{"compound": "O3-RhNaO₂", "system": "neutral H at an interstitial site, 28-atom cell", "method": "DFT-PBEsol", "maximum host-atom displacement [Å]": 0.449}
{"compound": "Ruddlesden–Popper Ir₂Sr₃O₇", "space_group": "No. 68", "system": "neutral O vacancy defect (site 1 of 3), 48-atom cell", "method": "DFT-r2SCAN", "maximum host-atom displacement [Å]": 0.317}
{"compound": "AlHf", "space_group": "No. 123", "system": "neutral H at an interstitial site, 32-atom cell", "method": "DFT-r2SCAN", "maximum host-atom displacement [Å]": 0.061}
{"compound": "TiHfCN", "space_group": "P4/mmm", "system": "neutral H interstitial, 32-atom cell", "method": "DFT-PBEsol", "maximum host-atom displacement [Å]": 0.181}